Calculated properties

| Compound | Symmetry | System | Theory | Magnetic moment [μB per atom] |
|---|---|---|---|---|
| trigonal CoPdSn2 | P-3m1 | (10-10) face, 3.4 Å film | BLYP | 0.28 |